{"compound": "Nb₃Ti₃SbTe₁₃", "space_group": "R3m", "system": "temperature: 600, bands: hse06, carriers: holes, doping: 21", "method": "AMSET (r2SCAN's bands fitted to HSE06's, with spin-orbit coupling)", "share of polar phonons in the pure crystal's scattering of holes at 600 K [%]": 83, "rate at which polar phonons scatter holes in the pure crystal at 600 K [per ps]": 22.9, "Seebeck coefficient with 10²¹ holes per cm³ at 600 K by AMSET [μV/K]": 138}
{"compound": "stannite CuZn2GaSe4", "space_group": "I-42m", "method": "AMSET without the carriers' screening of phonons (r2SCAN's bands fitted to HSE06's, with spin-orbit coupling)", "share of polar phonons in the pure crystal's scattering of holes at 600 K [%]": 97, "ratio of the best axis's peak power factor with holes at 600 K by AMSET to the worst axis's at that doping": 1.0, "peak power factor with holes at 600 K by AMSET along the best axis [μW/(cm K²)]": 16.4, "conductivity with 10¹⁹ holes per cm³ at 600 K by AMSET [S/cm]": 25, "mobility with 10¹⁹ holes per cm³ at 600 K by AMSET [cm²/(V s)]": 15}